Calculated properties

diffusion of the pair of substitutional Zn and a vacancy on Al sites along the Σ3 (112)[1-10] symmetric tilt grain boundary in L12 Al3Sc / RPBE (remark: not checked against measurements) / segregation energy referenced to the identical defect in bulk Al₃Sc (negative values favor segregation) -0.22 eV